Crystal, Space group, System, Method, Result
In₇Au₄Sb, Amm2, +3% uniaxial strain along [010], PBEsol, largest Sb–ligand distance in the first coordination shell 2.890 Å; mean ε_trans -1.043 %
AlIn₂As₂Sb, Imm2, -1.2% biaxial strain in the (010) plane, PBEsol, largest Sb–ligand distance in the first coordination shell 2.758 Å; out-of-plane strain ε⊥ for the (010) orientation 0.908 %
VSbO5, Amm2, +6.75% shear strain between [001] and [010], LDA, largest Sb–ligand distance in the first coordination shell 2.043 Å
BiIn₂Ni₆Sb, Pmm2, -1% biaxial strain in the (100) plane, r2SCAN, largest Sb–ligand distance in the first coordination shell 2.738 Å; out-of-plane strain ε⊥ for the (100) orientation 0.961 %
Al₄PSb₃, Pmm2, -, PBEsol, largest Sb–ligand distance in the first coordination shell 2.694 Å
antimony(V) oxide, P2₁/c, at 5 GPa, r2SCAN, largest Sb–ligand distance in the first coordination shell 2.128 Å; relative volume change -2.998 %
antimony triselenide, Pnma, -1.5% biaxial strain in the (100) plane, PBE+D3(BJ), largest Sb–ligand distance in the first coordination shell 3.060 Å; out-of-plane strain ε⊥ for the (100) orientation 1.575 %
CoOsSb₄, P2/m, +1% biaxial strain in the (001) plane, LDA, largest Sb–ligand distance in the first coordination shell 2.918 Å; out-of-plane strain ε⊥ for the (001) orientation -0.429 %